DFT results

Compound, Space group, Functional, Remark, Result
Si2O3F2, P213, r2SCAN+rVV10, -, average volume per atom 12.3 A^3/atom
BiAlO3, "P4mm, No. 99", DFT (r2SCAN), -, formation energy per atom -2.26 eV per atom
NdNbO4, "P21/c, No. 14", DFT (r2SCAN), -, formation energy per atom -3.36 eV per atom
Cs2TlBiF6, Fm-3m, DFT (r2SCAN), without LO-TO splitting, highest optical phonon frequency at Γ 457 cm⁻¹